First-principles data

Q: What does HSE06 give for the neutral Sb vacancy (VSb) in CuSbSe<sub>3</sub>Sn [P2<sub>1</sub>/m, #11] (relative to the pure elements, supercell of 24 atoms) (remark: doubtful: it includes the strain energy of another functional's geometry)?
A: The defect formation energy is 1.52 eV.

Task: estimate the r²SCAN+D3(BJ) result for the neutral La vacancy (VLa) in LaO<sub>6</sub>Sc<sub>2</sub>Y [Pmn2<sub>1</sub>, #31] (relative to the pure elements, supercell of 40 atoms).
Answer: defect formation energy 13.61 eV

Task: estimate the PBEsol result for a neutral Zr-on-Si antisite (site 2 of 3) in Zr2PtNi3Si4 [P-4m2] (40-atom cell, from the pure elements).
Answer: defect formation energy 2.31 eV

Task: estimate the PBEsol result for neutral antisite S on the Se sublattice (SSe) (6-fold site) in Ge<sub>8</sub>SSe<sub>2</sub>Te<sub>5</sub> [Pm, #6] (relative to the pure elements, supercell of 32 atoms).
Answer: defect formation energy 0.02 eV

Q: What does r²SCAN+SOC give for neutral antisite La on the Ca sublattice (LaCa) in CaLa<sub>2</sub>Te<sub>3</sub> [P-3m1, #164] (relative to the pure elements, supercell of 24 atoms)?
A: The defect formation energy is 0.20 eV.

Task: estimate the HSE06 result for the neutral O vacancy (VO) (site 1 of 2) in silica [Im-3m, #229] (supercell of 24 atoms, under silicon-rich conditions).
Answer: defect formation energy 1.83 eV

Task: estimate the SevenNet-0 (machine-learned potential) result for a neutral interstitial Cu atom (Cu<sub>i</sub>) in BaF<sub>6</sub>GaNa [P312, #149] (relative to the pure elements, supercell of 27 atoms).
Answer: defect formation energy 2.64 eV

Q: What does SCAN+rVV10 give for the neutral Sb self-interstitial (Sb<sub>i</sub>) in C<sub>2</sub>GeNb<sub>4</sub>Sb [P-6m2, #187] (relative to the pure elements, supercell of 32 atoms) (remark: doubtful: it includes the strain energy of another functional's geometry)?
A: The defect formation energy is 3.36 eV.

Q: What does optB86b-vdW give for a neutral interstitial Li atom (Li<sub>i</sub>) in F<sub>2</sub>K<sub>3</sub>NaO<sub>6</sub>P<sub>2</sub> [P-3m1, #164] (relative to the pure elements, supercell of 28 atoms) (remark: doubtful: it includes the strain energy of another functional's geometry)?
A: The defect formation energy is 1.84 eV.

Q: What does r²SCAN+D3(BJ) give for a neutral Te vacancy (site 3 of 3) in Hf2NbS3Te3 [P3m1] (36-atom cell, from the pure elements)?
A: The defect formation energy is 2.92 eV.

Task: estimate the r²SCAN result for the neutral Se vacancy (VSe) (next to 4 Mo) in AgMo<sub>6</sub>Se<sub>8</sub> [R-3, #148] (relative to the pure elements, supercell of 30 atoms).
Answer: defect formation energy 2.29 eV

Task: estimate the SevenNet-l3i5 (machine-learned potential) result for the neutral Zn vacancy (VZn) in Mg<sub>2</sub>ScZn [F-43m, #216] (relative to the pure elements, supercell of 32 atoms).
Answer: defect formation energy 1.49 eV

Task: estimate the mBEEF result for the neutral S vacancy (VS) (site 1 of 3) in HfS<sub>7</sub>SeSn<sub>3</sub> [R3m, #160] (relative to the pure elements, supercell of 24 atoms) (remark: doubtful: it includes the strain energy of another functional's geometry).
Answer: defect formation energy 1.45 eV

Task: estimate the PET-OMAD-S (machine-learned potential) result for a neutral As vacancy (next to 6 Hf) in Hf3VC2As2 [P3m1] (32-atom cell, from the pure elements).
Answer: defect formation energy 2.54 eV

Task: estimate the rMS-RPBEl result for a neutral Sc vacancy in ScHfAg4 [P4/mmm] (24-atom cell, from the pure elements).
Answer: defect formation energy 2.79 eV

Q: What does r²SCAN give for a neutral Cu interstitial in Au6CuInSn8 [P-3m1] (48-atom cell, from the pure elements)?
A: The defect formation energy is 0.14 eV.

Q: What does HSE06 give for the neutral Al vacancy (VAl) (site 1 of 3) in AlInSb<sub>2</sub> [Pm, #6] (relative to the pure elements, supercell of 48 atoms) (remark: doubtful: it includes the strain energy of another functional's geometry)?
A: The defect formation energy is 3.24 eV.

Task: estimate the PET-MAD-S 1.6 (machine-learned potential) result for the neutral Ca self-interstitial (Ca<sub>i</sub>) in Ca<sub>3</sub>Pd<sub>4</sub>Sr [P4/mmm, #123] (relative to the pure elements, supercell of 32 atoms).
Answer: defect formation energy 2.33 eV

Q: What does r²SCAN give for the neutral Zn vacancy (VZn) (next to 4 Sc, 3 Zn and 4 Zr) in Sc<sub>2</sub>Zn<sub>2</sub>Zr<sub>3</sub> [R3m, #160] (relative to the pure elements, supercell of 28 atoms)?
A: The defect formation energy is 1.90 eV.

Task: estimate the HSE06 result for neutral antisite Ga on the Se sublattice (GaSe) in TlSe-type GaInSe<sub>2</sub> (relative to the pure elements, supercell of 32 atoms) (remark: doubtful: it includes the strain energy of another functional's geometry).
Answer: defect formation energy 2.78 eV

Task: estimate the r²SCAN result for the neutral Pt vacancy (VPt) (next to 6 Al and 3 U) in AlPtU [P-62m, #189] (relative to the pure elements, supercell of 27 atoms) (remark: doubtful: it includes the strain energy of another functional's geometry).
Answer: defect formation energy 3.83 eV

Q: What does r²SCAN+rVV10 give for the neutral Zn vacancy (VZn) in SrZn [Pnma, #62] (supercell of 32 atoms, under strontium-rich conditions)?
A: The defect formation energy is 0.42 eV.

Q: What does r²SCAN give for a neutral Zn-on-Ir antisite in YIrZn4 [F-43m] (24-atom cell, from the pure elements)?
A: The defect formation energy is 2.88 eV.

Task: estimate the r²SCAN result for neutral antisite P on the Ga sublattice (PGa) (site 1 of 3) in As<sub>4</sub>Ga<sub>3</sub>In<sub>4</sub>P<sub>3</sub> [Cm, #8] (relative to the pure elements, supercell of 42 atoms).
Answer: defect formation energy 2.57 eV